Task: estimate the DFT-r2SCAN result for CoNiAs2S2 (space group P21).
Answer: E_form -0.42 eV per atom

Q: What does DFT-r2SCAN give for Li7N2Cl (space group R-3m)?
A: The E_form is -0.78 eV per atom.

Q: What does DFT-r2SCAN give for K3CaCd2F9 (potassium calcium cadmium fluoride) (space group P-3m1)?
A: The E_form is -3.02 eV per atom.

Task: estimate the DFT-r2SCAN result for the Y-Sc-Ru compound YSc2Ru2 (space group P4/mbm).
Answer: E_form -0.39 eV per atom

Task: estimate the DFT-r2SCAN result for Pd3Pt2Sb2 (palladium platinum antimonide) (space group C2/m).
Answer: E_form -0.34 eV per atom

Q: What does DFT-r2SCAN give for Cu3Co3Se8 (copper cobalt selenide) (space group R-3m)?
A: The E_form is -0.29 eV per atom.

Q: What does DFT-r2SCAN give for Co4SnSe8 (cobalt tin selenide) (space group F-43m)?
A: The E_form is -0.33 eV per atom.

Task: estimate the DFT-r2SCAN result for U2Rh3Si5 (uranium rhodium silicide) (space group Ibam).
Answer: E_form -0.84 eV per atom

Q: What does DFT-r2SCAN give for Sr2Cu2S3 (strontium copper sulfide) (space group C2/m)?
A: The E_form is -1.44 eV per atom.

Task: estimate the r2SCAN+rVV10 result for RbYMgTe3 (space group P21/m).
Answer: E_form -1.43 eV per atom

Task: estimate the DFT-r2SCAN result for LiSr2US5 (space group Cmc21).
Answer: E_form -1.96 eV per atom

Task: estimate the DFT-r2SCAN result for the Mg-Ag-Zn compound Mg2Ag5Zn (space group Pbam).
Answer: E_form -0.12 eV per atom

Q: What does DFT-r2SCAN give for BaMg2Zn2 (space group I4/mmm)?
A: The E_form is -0.15 eV per atom.

Q: What does r2SCAN+rVV10 give for thallium tetrathiophosphate (space group Pnma)?
A: The E_form is -0.51 eV per atom.

Q: What does r2SCAN+rVV10 give for C6H4Cl2O2S (space group P21/c)?
A: The E_form is -0.19 eV per atom.

Task: estimate the DFT-r2SCAN result for the Ca-La-Ni compound CaLa3Ni (space group C2/m).
Answer: E_form -0.09 eV per atom